Simulation summary

r2SCAN+SOC gives a neutral vacancy on the Ag sublattice (V_Ag) (site 2 of 5) in Ag₁₂Ga₃Sn intermetallic (P4/mmm) (32 atoms/cell) (remark: doubtful) an average DOS within approximately ±0.4 eV of the Fermi level of 0.352 states/eV per atom.
r2SCAN+SOC predicts that Ge substituting for Ga in Ti6Ga2P (P-62m) (1 in 6) has an average DOS within approximately ±0.4 eV of the Fermi level of 0.782 states/eV per atom.
r2SCAN+D3(BJ) gives a Tl-on-In substitution (Tl_In) (site 3 of 3) in In₃Ga₃Se₅Te (P3m1) (1 out of 9) an a of 3.946 angstrom, a c of 24.92 angstrom, an average of the 4 shortest interatomic distances from the doping site of 2.745 angstrom and a lattice volume change on a per-atom basis of 0.204 %.
r2SCAN+SOC predicts that the (010) surface plane of Co₃Si (cobalt silicide) (Cmcm) (3.7-Å-thick slab) (remark: doubtful: it includes the strain energy of another functional's geometry) has a surface energy per unit area of 2.22 J/m².
DFT (r2SCAN) gives a Sn-on-Ga substitution (Sn_Ga) (12-fold site) in AgGa₆ intermetallic (P4/mmm) (1 out of 24) (remark: doubtful) a c of 8.027 angstrom.
rev-vdW-DF2 predicts that Pt2Se3 (C2/m) has an average DOS within approximately ±0.4 eV of the Fermi level of 0.304 states/eV per atom.
HISS gives the (010) surface of RaSrCdSb2 (Cmc21) (9.4 Å film) an ionization potential of 2.71 eV.
r2SCAN+SOC gives the (112̄0) surface plane of VMo₂C₂ (vanadium molybdenum carbide) (R3̄m) (5.9-Å-thick slab) an average DOS within approximately ±0.2 eV of the Fermi level of 0.715 states/eV per atom.